When K2Cu2HfTe4 (potassium copper hafnium telluride) (C2/m) is calculated with DFT (r2SCAN), the density is 5.81 g/cm³, the energy above competing phases is 6 meV/atom and the cohesive energy is 3.61 eV/atom.

We ran DFT (r2SCAN) on CsRuIr2As3 (F222) and found that its density is 7.61 g/cm³, its energy above competing phases is 30 meV/atom, its cohesive energy is 4.77 eV/atom and its states at Fermi level is 0.21 per eV per atom.

As measured, CuNb2O6 (phase not stated) has a density of 5.6 g/cm³. We ran r2SCAN+U+rVV10 on CuNb2O6 (copper niobium oxide) (P21/c) and found that its density is 5.60 g/cm³ and its energy above competing phases is 35 meV/atom.

We ran r2SCAN+rVV10 on Mg2CdTe3 (magnesium cadmium telluride) (Cc) and found that its density is 4.46 g/cm³, its energy above competing phases is 2 meV/atom and its cohesive energy is 2.94 eV/atom.